DFT results

According to r2SCAN, Ti3Sn (Pm-3m) has a density of states at the Fermi level with spin-orbit coupling of 0.82 per eV per atom.
At the r2SCAN level, Mn2Ni2IrPtAl2 (P-4m2) shows a density of states at the Fermi level with spin-orbit coupling of 0.44 per eV per atom and a cohesive energy Ec including the spin-orbit interaction of 4.95 eV atom⁻¹.
According to r2SCAN, MgIrPdGa (F-43m) has a density of states at the Fermi level with spin-orbit coupling of 0.37 per eV per atom.
At the r2SCAN level, Mg4Pt2Zn (R-3m) shows a density of states at the Fermi level with spin-orbit coupling of 0.34 per eV per atom and a cohesive energy Ec including the spin-orbit interaction of 3.27 eV atom⁻¹.